Nd$_{2}$W$_{3}$O$_{12}$ (Pbcn) | r2SCAN | density ρ 4.35 g/cm³ | formation energy ΔE$_{cp}$ relative to the most competing phases 53 meV/atom [experiment: Nd2W3O12 (C2/c): density = 7030 kg/m³]
La$_{3}$Si$_{4}$ (Immm) | r2SCAN | density ρ 5.23 g/cm³ | formation energy ΔE$_{cp}$ relative to the most competing phases -6 meV/atom | cohesive energy of the solid 5.13 eV atom⁻¹ | electronic DOS g(E$_{F}$) 0.53 per eV per atom
ScInTe$_{3}$ (R3m) | r2SCAN | density ρ 5.21 g/cm³ | formation energy ΔE$_{cp}$ relative to the most competing phases 14 meV/atom | cohesive energy of the solid 3.58 eV atom⁻¹
CdP2 (Pna21) | r²SCAN+rVV10 | density ρ 4.18 g/cm³ | formation energy ΔE$_{cp}$ relative to the most competing phases -29 meV/atom | cohesive energy of the solid 2.98 eV atom⁻¹ [experiment: density = 4.19 g/cm³ (α, single crystal, directly measured density)]
Zr2Mo3Co (P63/mmc) | r2SCAN | density ρ 8.52 g/cm³ | formation energy ΔE$_{cp}$ relative to the most competing phases 76 meV/atom | cohesive energy of the solid 5.59 eV atom⁻¹ | electronic DOS g(E$_{F}$) 0.81 per eV per atom
Y$_{2}$Ag$_{2}$Zn (Immm) | r²SCAN+rVV10 | density ρ 6.88 g/cm³ | cohesive energy of the solid 3.61 eV atom⁻¹ | electronic DOS g(E$_{F}$) 0.619 per eV per atom
Li$_{4}$Ca$_{2}$MgSi$_{2}$N$_{6}$ (C2/m) | r²SCAN+rVV10 | density ρ 2.85 g/cm³ | formation energy ΔE$_{cp}$ relative to the most competing phases -12 meV/atom | cohesive energy of the solid 4.59 eV atom⁻¹
Cs$_{2}$AgNbS$_{4}$ (Fddd) | r²SCAN+rVV10 | density ρ 3.89 g/cm³ | formation energy ΔE$_{cp}$ relative to the most competing phases -35 meV/atom | cohesive energy of the solid 4.19 eV atom⁻¹